Simulation summary

a free-standing (111) film of 5 cation layers cut from polar orthorhombic (Pca21) HfO2, polar axis c, with 1 H2O taken up on each face per 45 Å² cell
functional: r2SCAN on r2SCAN+rVV10 geometries
remark: not checked against measurements; includes the effect of the field from its faces' net charge
slab energy in excess of the bulk crystal and free H2O at 0 K, divided by the total area of both surfaces: 0.920 J/m2
formation energy relative to monoclinic P21/c bulk and gas-phase H2O at 0 K: 319.6 meV per cation

free-standing (001) slab of polar orthorhombic (Pca21) Hf0.5Zr0.5O2 with 6 cation layers, polar axis c, Hf and Zr in alternate planes, with 2 × (F⁻ added on the positive face and O replaced by F on the negative face) per 26 Å² cell, faces named by its polarization as cut
functional: r2SCAN+rVV10
remark: not checked against measurements; the film left that phase as it relaxed, and what it became depends on the search
area-normalized excess energy ΔE/2A (average of both faces, relative to the crystal and free HF and H2O at 0 K): -0.024 J/m2
ΔE vs. bulk m-phase (P21/c) and free HF and H2O at 0 K: 32.7 meV per cation
electron potential energy in vacuum outside the positive polar surface minus that outside the negative one: 0.01 eV